Calculations on Ge₃S₂Se₄ in No. 156 with MS0 (remark: doubtful: the gap is so narrow that the bands may be crossed or inverted) yield a computed minimum direct band gap of 0.609 eV.
With SCAN, we obtain for Ga₃Al₂P₂Sb₃ in No. 160 (+1% equibiaxial strain in (0001), other strain components zero) a computed minimum direct band gap of 0.442 eV.
Calculations on LiMg₂NTe in No. 123 with PET-OMAD-S (machine-learned potential) (remark: without LO-TO splitting) yield a highest optical phonon frequency at Γ of 520 1/cm.
Calculations on GeSi₂C₂Sn in No. 119 with r2SCAN (remark: without LO-TO splitting) yield a highest optical phonon frequency at Γ of 637 1/cm.
Calculations on PbCl₂ in No. 11 ((100) biaxial strain, ε = +1%) with HSE06+BSE yield an exciton binding energy (lowest direct state) of 0.592 eV and a BSE refractive index at 589 nm of 2.370. As measured, unstrained PbCl2 (cotunnite, Pnma) has a refractive index of 2.2172 (at 589 nm).
Calculations on Zr₃InB₄ in No. 47 with r2SCAN yield a density ρ of 6.803 g/cm^3, an average distance from each atom to its closest neighbor of 2.195 Å, a lattice parameter along the a axis of 3.176 Å, a lattice constant b of 3.539 Å, a c of 9.377 Å and a first-shell ⟨d⟩ at the Zr site of 2.543 Å.
Calculations on KMgCuSe₂ in No. 13 (at p = 2 GPa) with DSH yield a computed bandgap of 4.19 eV.
Calculations on AlPtNiZn in No. 119 with PBEsol yield a second-order elastic constant C13 of 169.4 GPa, a second-order elastic constant C33 of 239.0 GPa, a second-order elastic constant C44 of 95.34 GPa, a polarization-averaged intraband plasma energy of 6.708 eV, a free-carrier plasma energy in the ab plane of 5.506 eV and a Drude plasma energy ħω_p along the c axis of 8.623 eV.